Calculated properties

CdAt [P3̄m1] / r²SCAN+rVV10 / layer ionisation energy: 5.72 eV / layer electron affinity: 3.59 eV / layer thickness between outermost nuclei: 6.08 Å / layer strain when freed: 0.0 % / layer spacing in the crystal: 9.57 Å / shortest contact between layers: 4.31 Å
LiPbVO₄ [P2₁/m] / r²SCAN+rVV10 / layer ionisation energy: 6.01 eV / layer electron affinity: 2.18 eV / layer thickness between outermost nuclei: 5.07 Å / layer spacing in the crystal: 6.77 Å / shortest contact between layers: 2.75 Å
HgGeBr₄ [C2/m] / r²SCAN+rVV10 / layer ionisation energy: 6.66 eV / layer electron affinity: 4.70 eV / layer thickness between outermost nuclei: 3.25 Å / layer spacing in the crystal: 6.31 Å / shortest contact between layers: 3.85 Å
Bi₂MgTe₄ [R3̄m] / r²SCAN+rVV10 / layer ionisation energy: 5.41 eV / layer electron affinity: 3.95 eV / layer thickness between outermost nuclei: 10.89 Å / layer strain when freed: 0.0 % / layer spacing in the crystal: 14.17 Å / shortest contact between layers: 4.12 Å
BiI₂Cl [C2/m] / r²SCAN+rVV10 / layer ionisation energy: 6.85 eV / layer electron affinity: 3.93 eV / layer thickness between outermost nuclei: 3.67 Å / layer spacing in the crystal: 6.87 Å / shortest contact between layers: 4.06 Å
Gd₂GeAt₂ [P3̄m1] / r²SCAN+rVV10 / layer ionisation energy: 4.63 eV / layer electron affinity: 4.20 eV / layer thickness between outermost nuclei: 7.39 Å / layer strain when freed: 0.0 % / layer spacing in the crystal: 10.91 Å / shortest contact between layers: 4.30 Å
Mg₃(PO₄)₂·8H₂O [C2/c] / r²SCAN+rVV10 / layer ionisation energy: 6.60 eV / layer electron affinity: 1.02 eV / layer thickness between outermost nuclei: 6.62 Å / layer spacing in the crystal: 6.81 Å / shortest contact between layers: 1.77 Å
nickel perrhenate (NiRe₂O₈) [C2/m] / r²SCAN+U+rVV10 / layer ionisation energy: 8.77 eV / layer electron affinity: 5.10 eV / layer net moment: 2 μB per formula unit / layer thickness between outermost nuclei: 6.25 Å / layer spacing in the crystal: 5.66 Å / shortest contact between layers: 2.88 Å
SrSn2O3 [Pcca] / r²SCAN+rVV10 / layer ionisation energy: 5.84 eV / layer electron affinity: 2.89 eV / layer thickness between outermost nuclei: 5.55 Å / layer strain when freed: 0.0 % / layer spacing in the crystal: 9.64 Å / shortest contact between layers: 4.30 Å
Pd₃PtSe₈ [R3̄m] / r²SCAN+rVV10 / layer ionisation energy: 5.76 eV / layer electron affinity: 4.91 eV / layer thickness between outermost nuclei: 2.67 Å / layer strain when freed: -0.4 % / layer spacing in the crystal: 5.65 Å / shortest contact between layers: 3.66 Å